First-principles data

Q: What does r2SCAN+SOC give for Hf2ZrSnH8 [R-3m] (1/1 superlattice) (remark: doubtful: it includes the strain energy of another functional's geometry)?
A: The formation energy is -0.26 eV/atom.

Q: What does DFT (LDA) give for Ag3Au3InSn [P3m1] (2/2 superlattice) (remark: doubtful: it includes the strain energy of another functional's geometry)?
A: The formation energy is -0.08 eV/atom.